DFT results

With DFT-PBEsol, we obtain for CaPd$_2$As$_2$ in I4/mmm, No. 139 ((001) biaxial strain, ε = +2%) a strain normal to the (001) plane of -2.197 %. Calculations on K$_2$Na$_2$OI$_2$ in I4/mmm, No. 139 ((001) biaxial strain, ε = +1.2%) with DFT-PBEsol yield a strain normal to the (001) plane of -0.633 %. With DFT-r2SCAN, we obtain for InBP2 in P-4m2 (+4.5% biaxial strain in the (001) plane) a strain normal to the (001) plane of -3.007 %. Calculations on delta′-Ti$_2$N ((001) biaxial strain, ε = +1.6%) with DFT-PBE yield a strain normal to the (001) plane of -0.951 %.